r2SCAN+rVV10 predicts that the etch step (*Ge)(*Si)SiF2 + HF(g) → (*Ge)SiF3 + *SiH (HF breaking the Si-Si back bond; once the site has reacted with 1 F2; Ge in place of one of the site's Si neighbours) on Si(100)-(2×1), with one F on each dimer atom (1.18 nm² cell) has a change in outward dipole moment per cell from the initial surface to the transition state of 0.02 e Å, a partial atomic charge (Hirshfeld) of the reacting F in the transition structure of -0.06 e, a partial atomic charge (Hirshfeld) of the reacting H in the transition structure of 0.07 e and a change in surface-normal dipole per cell with products adsorbed vs. the pre-reaction surface (outward positive) of 0.00 e Å. r2SCAN+rVV10 gives the etch step (*O)2SiF2 + CH2F2(g) → (*O)SiF3 + *OCH2F (CH2F2 breaking the Si-O back bond; once the site has reacted with 1 HF) on (101) surface of α-cristobalite SiO₂ with a single-silanol density of 4.9 nm⁻² (1.63 nm² cell) a change in surface-normal dipole per cell with products adsorbed vs. the pre-reaction surface (outward positive) of 0.02 e Å. r2SCAN+rVV10 predicts that the etch step (*N)SiF3 + HF(g) + H2O(g) → *NH + H2O(g) + SiF4(g) (HF breaking the last Si-N back bond, with H2O as the proton's relay; once the site has reacted with 2 HF) on β-Si₃N₄(0001) (OH: 6.0 nm⁻², NH: 6.0 nm⁻²) (1.50 nm² cell) (remark: the surface is metastable, as it has a lower form) has a Δμ per cell along the outward normal (final minus initial surface, any gaseous product removed) of 0.04 e Å. r2SCAN+rVV10 predicts that the reaction GaCH3(g) → GaCH3* (adsorption of a growth species) on clean Si(001)-2×1, with its top layer of Ge (2.36 nm² cell) has a change in the cell's outward dipole (with the molecule adsorbed, from the slab before adsorption) of 0.21 e Å. r2SCAN+rVV10 predicts that the etch step (*Ge)3GeH + HCl(g) → (*Ge)2GeHCl + *GeH (HCl breaking the Ge-Ge back bond) on Ge(111), with one H on each top Ge atom (1.25 nm² cell) has a change in outward dipole moment per cell from the initial surface to the transition state of -0.50 e Å, a partial atomic charge (Hirshfeld) of the reacting Cl in the transition structure of -0.30 e, a partial atomic charge (Hirshfeld) of the reacting H in the transition structure of -0.04 e and a change in surface-normal dipole per cell with products adsorbed vs. the pre-reaction surface (outward positive) of -0.19 e Å. r2SCAN+rVV10 gives the etch step (*Cl)2(*N)GaCl → the surface without it + GaCl3(g) (GaCl3 leaving; once the site has reacted with 3 Cl2) on (101̄0) face of GaN with no preadsorbed species (0.99 nm² cell) (remark: it's only for a move to another site; the saddle may be that of another motion) a change in outward dipole moment per cell from the initial surface to the transition state of -0.24 e Å.